{"formula": "Cd3F2Br3Cl", "sg": "Fmm2", "xc": "GGA-PBE", "mean distance from Cl to its 3 nearest neighbours [Å]": 2.680}